First-principles data

CaNi₂P₂ (I4/mmm) (partner: Cu(111), face: (0 0 1)) was studied in r2SCAN meta-GGA, where its work of adhesion Wad on Cu(111) (r2SCAN) equals 1.96 J m⁻² and its r2SCAN wetting ratio with Cu(111) equals 0.625.